Simulation summary

FeB-type ZrGe, Ta incorporated on the Zr sublattice, substituted fraction x = 1/16; N12 (remark: doubtful: it includes the strain energy of another functional's geometry); ΔE_sub: 1.50 eV
orthorhombic LaTaO4 (lanthanum tantalum oxide) (Cmc21), Ce incorporated on the Ta sublattice, substituted fraction x = 1/4; DFT (r2SCAN) (remark: doubtful: it includes the strain energy of another functional's geometry); ΔE_sub: 2.46 eV
trigonal Zr2O (zirconium oxide) (P-3m1), N incorporated on the O sublattice, substituted fraction x = 1/9; rMS-RPBEl; density of states N(E) averaged over approximately EF ± 0.4 eV: 0.367 states/eV per atom
trigonal ordered In0.5Ga0.5Te (P3m1), 2D slab, 2-layer; HSE06+D3; energy of cleavage: 0.18 J/m2
La2NbO5 (I4/m), Ta substituting for Nb, 1 in 4; r2SCAN+rVV10; ΔE_sub: -0.47 eV
Pt2Sn (I4/mmm), Ni substituting for Pt, 1 in 16; DFT (r2SCAN); density of states N(E) averaged over approximately EF ± 0.4 eV: 0.356 states/eV per atom
orthorhombic intermetallic IrAg2Zn8 (Immm); DFT-PBEsol; min. optical phonon freq. at Γ (imag. as negative): 32.97 cm^-1
monoclinic Na2Li3RuO4 (sodium lithium ruthenium oxide) (C2); DFT (r2SCAN); magnetic moment per atom: 0.30 μ_B/atom
wurtzite ZnSe (P63mc), Zr substituting for Zn, 1 in 24; DFT (r2SCAN) (remark: doubtful: the moment doesn't fit the electron count, so bands are partly filled on this k-mesh); net magnetic moment of the simulation cell (spin only): 1.75 μ_B; largest single-site spin moment (m_max): 1.002 μ_B
monoclinic Ga3Al2N2As3 (Cm), Pb incorporated on the Al sublattice (next to 2 N), substituted fraction x = 1/8; hybrid DFT (HSE06) (remark: doubtful: it includes the strain energy of another functional's geometry); ΔE_sub: 2.28 eV
CsInBr2 (C2/c); hybrid DFT (HSE06); computed bandgap: 2.96 eV
δ′-NbN, La incorporated on the Nb sublattice, substituted fraction x = 1/18; DFT-PBEsol; density of states N(E) averaged over approximately EF ± 0.4 eV: 0.268 states/eV per atom